DFT (r2SCAN) predicts that CsLiGeF6 (C2) has an onset of strong absorption (10 per μm) of 8.088 eV, a reflectance at 589 nm of 2.959 %, a refractive index at 589 nm of 1.415, an extinction coefficient at 589 nm of 0.000, a refractive index at 193 nm of 1.520 and an extinction coefficient at 193 nm of 0.000.